First-principles data

HfB$_{2}$ in #191, Cl diffusing interstitially, parallel to [001], where diffusion is fastest
functional: r2SCAN + harmonic transition-state theory
remark: not checked against measurements; most of the impurity would be trapped at vacancies, so a measured diffusivity would be lower
log10 of the diffusion coefficient in m²/s at 100 °C: -20.8
log10 of the diffusion coefficient in m²/s at 400 °C: -14.3
log10 of the diffusion coefficient in m²/s at 800 °C: -11.2
Arrhenius activation energy E$_{a}$ of diffusion at 400 °C: 1.09 eV
log10 of the diffusion pre-exponential factor D$_{0}$ (m²/s) at 400 °C: -6.1